crystal  symmetry  case  functional  remark  result  observed
NaTlS2  P-6m2, #187  at the lattice parameters of NaTlSe2  SCAN  -  calculated lowest direct bandgap 0.744 eV  -
CsMgAs  C2/m, #12  -  r2SCAN meta-GGA  -  calculated lowest direct bandgap 1.055 eV  -
BaHOI  P63mc, #186  at a pressure of 1.5 GPa  r²SCANh  -  calculated lowest direct bandgap 5.149 eV  -
MgZn3S2Se2  P3m1, #156  -  r2SCAN meta-GGA  -  calculated lowest direct bandgap 2.203 eV  -
Cs2PoI6  I4/m  +4.5% biaxial strain in the (001) plane  r²SCAN+D3(BJ)-ATM  -  calculated lowest direct bandgap 2.098 eV  -
CsScS2  P63/mmc, #194  -3% strain applied along the [1-100] axis  HISS  -  calculated lowest direct bandgap 3.875 eV; E_strained − E_unstrained 6.023 meV per atom; uniaxial stress σ (positive in tension) -2.511 GPa  -
CdHgBe2Te4  P3m1, #156  -  evGW0@PBEsol  -  calculated lowest direct bandgap 1.331 eV  -
GaAl2B2N5  R3m, #160  -1.5% biaxial strain parallel to (0001)  r²SCANh  -  calculated lowest direct bandgap 4.945 eV  -
Na2SrCdCl6  Fm-3m  -  LC-ωPBE  -  calculated lowest direct bandgap 10.31 eV  -
In3GaP3As  Amm2, #38  -  optB86b-vdW  -  calculated lowest direct bandgap 0.278 eV  -
TiSi3C4  P3m1  -  DFT (PBEsol)  -  calculated lowest direct bandgap 1.336 eV  -
Al5P2As3  I-4m2, #119  at a pressure of 6 GPa  DD-r²SCANH  -  calculated lowest direct bandgap 2.420 eV  -
LiInRuH6  P312, #149  -  DD-PBE0  -  calculated lowest direct bandgap 3.526 eV  -
cubic ZnO2  -  -4.5% biaxial strain parallel to (001)  DD-r²SCANH  -  calculated lowest direct bandgap 5.842 eV  -
GaAlB2N4  Cm, #8  -1.6% biaxial strain parallel to (100)  TPSSh  -  calculated lowest direct bandgap 4.891 eV  -
Mg2TiGeO6  C2/m, #12  -  HSE06 hybrid DFT  -  calculated lowest direct bandgap 4.021 eV  -
Ca2HgO3  R-3m, #166  -  HSE06 hybrid DFT  -  calculated lowest direct bandgap 4.015 eV; hole effective mass (harmonic mean over directions) 1.125 m_0  -
ZnHfN2  I-42d  +2.4% biaxial strain in the (001) plane, other dimensions held  HSEsol  -  calculated lowest direct bandgap 3.831 eV  -
Pt2SSe3  P-3m1  -  HSE06 hybrid DFT  -  calculated lowest direct bandgap 0.935 eV  -
NaLuSb2O6  R3  on the lattice of NaLuBi2O6  HISS  -  calculated lowest direct bandgap 3.216 eV  -
tetragonal AgGaS2  -  -  HSE06 hybrid DFT  doubtful: two programs disagree under PBEsol  calculated lowest direct bandgap 2.230 eV  band gap = 2.68 eV (chalcopyrite)
Sc2CF2  P-3m1, #164  -  DD-RSH-CAM  -  calculated lowest direct bandgap 2.789 eV  -
Cs2AgRhF6  Fm-3m, #225  at the lattice parameters of Cs2KRhF6  mBJ  -  calculated lowest direct bandgap 3.392 eV  -
Zn5HgO6  C2/m  -  HSE06 hybrid DFT  -  calculated lowest direct bandgap 1.286 eV  -